Task: estimate the HSE result for interstitial H in non-crystalline In-Sn oxide of metal ratio In:Sn = 1:1 (remark: a learned potential made the glass; not checked against measurements; the RPA puts such levels lower in energy; some of its traps are shallow in r2SCAN, and may ionise in a larger cell).
Answer: standard deviation over sites of the transition level (+1/-1) 0.24 eV and standard deviation over sites of the transition level (+1/-1, after any downhill hop at each charge) 0.24 eV

Q: What does r²SCAN give for substitutional F on the O site in amorphous Ga-Zn-O (Ga:Zn = 1:2) (remark: a learned potential made the glass; not checked against measurements; some of its traps are shallow in r2SCAN, and may ionise in a larger cell)?
A: The standard deviation over sites of the transition level (+1/-1) is 0.25 eV.

Q: What does HISS give for O-vacancy defect in an a-In-Mg-O film composition of In:Mg = 5:1 (atomic) (remark: a learned potential made the glass; not checked against measurements; leaves out sites that trap nothing; some of its traps are shallow in r2SCAN, and may ionise in a larger cell)?
A: The standard deviation over sites of the transition level (+2/0) is 0.44 eV, the standard deviation over sites of the transition level (+2/0, after any downhill hop at each charge) is 0.38 eV and the standard deviation over sites of the transition level (+2/0, with both charges kept at one site) is 0.35 eV.

Task: estimate the DD-PBE0 result for interstitial H in amorphous In-Ga-Zn oxide (In:Ga:Zn = 1:3:2) (remark: a learned potential made the glass; not checked against measurements; some of its traps are shallow in r2SCAN, and may ionise in a larger cell).
Answer: standard deviation over sites of the transition level (+1/-1) 0.19 eV